{"formula": "amorphous SiO2 with 4.1 OH per nm²", "case": "reaction O-[C4H12NSi]* + WCl5 → O-WCl4* + [C4H12NSi]Cl at a full inhibitor layer of bis(dimethylamino)dimethylsilane (bound by SiMe2(NMe2)2 + H* → SiC4H12N* + C2H7N; 2.1 per nm²), 1.45 nm² cell", "xc": "optB88-vdW//r2SCAN+rVV10", "remark": "not checked against measurements; one patch of a glass that a learned potential made; the slab has a lower form", "saddle-point energy relative to the isolated reactants [eV]": 1.63, "activation barrier from the adsorbed state [eV]": 2.76, "E(adsorbed products) − E(separated reactants) [eV]": 0.08, "reaction energy to the fully separated products, referenced to the separated reactants [eV]": 0.28}